Calculated properties

a-InGaZnO₄ (cooling rate 270 K/ps), Ga atom (bonded to 4 O; 3.24 Å from the defect) at interstitial H (charge -1; as H on metal; nearest metals Ga at 1.6 Å, Ga at 2.3 Å, In at 2.5 Å, Ga at 3.0 Å and Ga at 3.2 Å) by HSE06 on r2SCAN geometries (remark: such values missed their lab check; a learned potential made the glass; usually not the lowest form at this charge) => ⁷¹Ga quadrupolar coupling constant C_Q -16.5 MHz